Task: estimate the r²SCAN result for triclinic Bi4O7 in P-1, triclinic (remark: without LO-TO splitting).
Answer: ω_max(Γ) 650 cm-1

Task: estimate the r²SCAN result for Mg2MoO4(SeO3) in P21.
Answer: highest infrared-active longitudinal optical mode frequency 985 cm-1

Task: estimate the r2SCAN+rVV10 result for Ba3Al2P4 in Pnma (at 300 K).
Answer: median heat-carrier MFP 55 nm, median v_g of heat-carrying phonons 2.3 km/s and median phonon lifetime (heat-carrying modes) 23 ps

Task: estimate the r²SCAN result for hexagonal chromium dinitride (CrN2) in P-6m2, hexagonal.
Answer: frequency of the strongest IR mode 634 cm-1, IR intensity of the most intense mode 150 km/mol, combined IR intensity of all vibrational modes 214 km/mol and highest infrared-active longitudinal optical mode frequency 828 cm-1

Task: estimate the HSE06 with spin–orbit coupling result for electrons in the conduction band of trigonal magnesium fluorosulfate (MgS2O6F2) in P-3, trigonal.
Answer: S at carrier concentration 1e+18 cm⁻³ and T = 600 K -514 μV/K, S at carrier concentration 1e+19 cm⁻³ and T = 600 K -318 μV/K and S at carrier concentration 1e+20 cm⁻³ and T = 600 K -139 μV/K

Q: What does r2SCAN with spin–orbit coupling give for electrons in the conduction band of rhombohedral ordered CdTe0.2S0.8 in R3m, rhombohedral (remark: The undoped crystal's own electrons and holes change the coefficient by 10 μV/K or more up to 10¹⁸ per cm³ at 300 K, up to 10¹⁹ at 600 K and up to 10¹⁹ at 900 K, and the second set's often at heavier doping and lower temperature too. Those values hang on the gap, and on giving electrons and holes the same relaxation time. r2SCAN can close a real gap. HSE06 gives these bands a gap of 0.31 eV)?
A: The (PF/τ)_max (300 K) is 1.3 ×10¹⁰ W/(m K² s), the (PF/τ)_max (600 K) is 3.6 ×10¹⁰ W/(m K² s) and the (PF/τ)_max (900 K) is 6.2 ×10¹⁰ W/(m K² s).

Q: What does r2SCAN+U give for tetragonal NiAlCrO4 in P4122, tetragonal (at 600 K)?
A: The lattice thermal conductivity is 18 W/m·K, the lattice thermal conductivity κ_l in the absence of isotopic disorder is 18 W/m·K, the lattice contribution to the thermal conductivity with 100 nm grains is 9.5 W/m·K, the phononic thermal diffusivity is 4.7 mm²/s, the volumetric specific heat at constant volume is 3.85 MJ/(m³ K) and the mode-heat-capacity-weighted average anharmonic linewidth as a percentage of frequency is 1.3.

Q: What does r²SCAN give for orthorhombic Hf2ZrN in Cmmm, orthorhombic?
A: The Hf a-axis RMS displacement at 298 K is 0.060 angstrom, the RMS atomic displacement (Hf, b axis, 298 K) is 0.060 angstrom, the Hf c-axis RMS displacement at 298 K is 0.059 angstrom, the Zr a-axis RMS displacement at 298 K is 0.062 angstrom, the RMS atomic displacement (Zr, b axis, 298 K) is 0.077 angstrom and the Zr c-axis RMS displacement at 298 K is 0.062 angstrom.

Task: estimate the r2SCAN+rVV10 result for rhombohedral SrCr4Se8 in R-3m, rhombohedral (at 600 K) (remark: metallic, and in good metals electrons carry most of the heat; the lattice part leaves out scattering by electrons, so may be too high).
Answer: lattice thermal conductivity 1.3 W/m·K, lattice thermal conductivity κ_l in the absence of isotopic disorder 1.3 W/m·K, lattice contribution to the thermal conductivity with 100 nm grains 1.1 W/m·K, phononic thermal diffusivity 0.80 mm²/s, volumetric specific heat at constant volume 1.65 MJ/(m³ K) and mode-heat-capacity-weighted average anharmonic linewidth as a percentage of frequency 4.4

Task: estimate the r²SCAN result for Mn5GaSe8 in F-43m.
Answer: vibrational Helmholtz free energy at 50 K 26 meV per atom, vibrational Helmholtz free energy at 100 K 21 meV per atom, vibrational Helmholtz free energy at 200 K -1 meV per atom, vibrational Helmholtz free energy at 298 K -34 meV per atom, vibrational Helmholtz free energy at 600 K -180 meV per atom and vibrational Helmholtz free energy at 1000 K -433 meV per atom

Task: estimate the r2SCAN+U and HSE06 result for O3-NaVS2.
Answer: ε_inf 6.22, phonon contribution to the static permittivity 6.02, index of refraction 2.49, birefringence δ 0.598, normal-incidence reflectance below the band gap 0.183 and clamped-ion polarisability 11.1 Å³ per formula unit

Task: estimate the HSE06 with spin–orbit coupling result for electrons in the conduction band of rhombohedral InAl(BO3)2 in R-3, rhombohedral.
Answer: S at carrier concentration 1e+18 cm⁻³ and T = 900 K -580 μV/K, S at carrier concentration 1e+19 cm⁻³ and T = 900 K -382 μV/K, S at carrier concentration 1e+20 cm⁻³ and T = 900 K -194 μV/K and S at carrier concentration 1e+21 cm⁻³ and T = 900 K -61 μV/K